Crystal, Symmetry, System, Functional, Result
Ti5TaAl2C4, #156, -, SevenNet-l3i5 (machine-learned potential), single-crystal elastic constant C44 75.90 GPa; Poisson's ratio (Voigt–Reuss–Hill average) 0.276; polycrystalline longitudinal elastic wave velocity v_l 7.158 km/s; transverse sound velocity v_t of the polycrystalline aggregate 3.979 km/s; Debye temperature from elastic constants 562.6 K
SnSi3, #115, under 0.5 GPa, DFT-r2SCAN, lowest ω_opt(Γ) (< 0 if imaginary) 106.7 cm⁻¹